First-principles data

## BaAu₄Ge₁₂ (space group Im3̄, #204)
DFT (r2SCAN) results
states at Fermi level with spin-orbit coupling: 0.26 per eV per atom

## Sr₂Ni₃CuSn₄ (space group P4̄m2, #115)
DFT (r2SCAN) results
states at Fermi level with spin-orbit coupling: 0.49 per eV per atom

## La₁₀Ge₃Sb₃ (space group P6̄2m, #189)
DFT (r2SCAN) results
states at Fermi level with spin-orbit coupling: 0.71 per eV per atom

## V12RhSn3 (space group Pmmm)
DFT (r2SCAN) results
states at Fermi level with spin-orbit coupling: 0.90 per eV per atom